DFT results

U2PtC2 (space group No. 139), neutral B interstitial defect, supercell of 25 atoms by DFT (PBEsol) -> density of states within about 0.4 eV of the Fermi level 1.723 states/eV per atom, spin polarisation near the Fermi level 50.76 %, net spin moment of the cell 11.64 μB, largest spin moment on one atom 1.032 μB
RuIr7 (space group No. 225), neutral Ru monovacancy, supercell of 32 atoms by DFT (PBEsol) -> density of states within about 0.4 eV of the Fermi level 0.910 states/eV per atom
Ti3VMn4 (space group No. 123), neutral antisite vanadium on the Ti sublattice (site 1 of 2), supercell of 32 atoms by r2SCAN+rVV10 (remark: doubtful: the average over energy may be far from the value at the Fermi level itself, and can even change the other way) -> density of states within about 0.4 eV of the Fermi level 0.927 states/eV per atom
Sc4AsBi3 (space group No. 65), neutral Bi monovacancy (site 1 of 2), supercell of 32 atoms by BLYP -> density of states within about 0.4 eV of the Fermi level 0.457 states/eV per atom
Ta5Mo (space group No. 164) by hybrid DFT (HSE06) -> density of states within about 0.4 eV of the Fermi level 0.857 states/eV per atom
SrMg6Au4 (space group No. 187), neutral Mg monovacancy (12-fold site), supercell of 33 atoms by hybrid DFT (HSE06) -> density of states within about 0.4 eV of the Fermi level 0.358 states/eV per atom
B19 TiPd (space group Pmma), Au substituting for Pd, 1 in 16 by DFT (r2SCAN) -> density of states within about 0.4 eV of the Fermi level 1.067 states/eV per atom
Sr2PtCu3As4 (space group P-4m2) by rMS-RPBEl -> density of states within about 0.4 eV of the Fermi level 0.383 states/eV per atom